DFT (r2SCAN) gives AgSr₄PSe₂ in Cmcm (no spin) a calculated band gap of 0.00 eV. hybrid DFT (HSE06) gives ordered Cs₁.₅Rb₀.₅MoO₄ in P3̄m1 a calculated band gap of 6.25 eV. DFT (r2SCAN) predicts that NiCo₃ in Pm3̄m has a calculated band gap of 0.00 eV. DFT (r2SCAN) gives Fe₃Sr₂O₃Se₂ in Pbam a calculated band gap of 0.91 eV. DFT (r2SCAN) predicts that ordered Hf₀.₅Zr₀.₅Zn₃ in Fm3̄m has a calculated band gap of 0.00 eV. an optimally tuned hybrid predicts that half-Heusler CaLiP in F4̄3m has a calculated band gap of 3.03 eV. DFT (r2SCAN) predicts that GaTeI in P3m1 has a calculated band gap of 1.19 eV. DFT (r2SCAN) gives InMg₄SbTe₄ in R3m a calculated band gap of 1.24 eV. r²SCANh predicts that CaSbO₂Br in P2₁/m has a calculated band gap of 4.22 eV. r²SCANh predicts that Nb₂La₂N₅F in Cm has a calculated band gap of 1.62 eV. DFT (r2SCAN) gives AlPtNb in Cmcm a calculated band gap of 0.00 eV. DFT (r2SCAN) predicts that PtRu₂Mn₆ in I4/mmm has a calculated band gap of 0.00 eV. DD-r²SCANH with spin-orbit coupling gives cubic HfCaF₆ a calculated band gap of 13.72 eV. r²SCAN+rVV10 predicts that Tl3AgTe2 in P21/m has a calculated band gap of 0.50 eV. DFT (r2SCAN) gives HfPbTl₂Se₄ in C2/c a calculated band gap of 0.91 eV. hybrid DFT (HSE06) gives SnNaRbSe₂ in Pnma a calculated band gap of 0.80 eV. rev-vdW-DF2 predicts that NHS₂F₆ in Imm2 has a calculated band gap of 4.38 eV. hybrid DFT (HSE06) gives ZrLa₂SeS₄ in Pbam a calculated band gap of 0.68 eV. r²SCAN+rVV10 predicts that Ru₄Cs₃P₅ in C2/m has a calculated band gap of 0.00 eV. In the lab, Mg3Bi2 (amorphous) shows an optical gap of 0.26 eV (film, 85 K, as deposited, unannealed, optical absorption). hybrid DFT (HSE06) predicts that α-magnesium bismuthide in P3̄m1 has a calculated band gap of 0.24 eV. hybrid DFT (HSE06) predicts that Au₂Cs₄O in I4/mmm has a calculated band gap of 1.27 eV. hybrid DFT (HSE06) gives Lu₅K₃O₉ in P3̄1m a calculated band gap of 5.49 eV. r²SCAN+rVV10 predicts that BaMnCO₃F₂ in P6₃/m has a calculated band gap of 3.47 eV. hybrid DFT (HSE06) gives CsSnBr3 in I4/mcm a calculated band gap of 0.93 eV. hybrid DFT (HSE06) predicts that BaZrB2O6 in P21 has a calculated band gap of 5.15 eV. hybrid DFT (HSE06) gives Tl₄CsBrCl₄ in P3̄m1 a calculated band gap of 3.35 eV. r²SCAN+rVV10 predicts that BaRaBr₄ in P4/mmm has a calculated band gap of 4.95 eV. DFT (r2SCAN) gives Li4MgNiSn2 in P-4m2 a calculated band gap of 0.00 eV. hybrid DFT (HSE06) predicts that NbSiBr₆Cl₂ in C2/m has a calculated band gap of 1.99 eV. hybrid DFT (HSE06) predicts that Ba3In2P4 in C2/c has a calculated band gap of 1.82 eV. r²SCAN+rVV10 predicts that KCsI₃ in I4/mmm has a calculated band gap of 1.92 eV. hybrid DFT (HSE06) predicts that Mn5As2Te2 in P-3m1 has a calculated band gap of 0.90 eV.